First-principles data

1. monoclinic HfO2 in P21/c, interstitial Ag, net spin 1 μB at charge +2 and 0 μB at charge +1: HISS (remark: one vibration describes it poorly; the host also self-traps holes; such barriers missed their lab check, and real ones can be far lower) classical thermal barrier for hole capture from the 1D configuration-coordinate model, starting charge state +1 0.06 eV, E$_{b}$ (Marcus), hole capture, q = +1 0.02 eV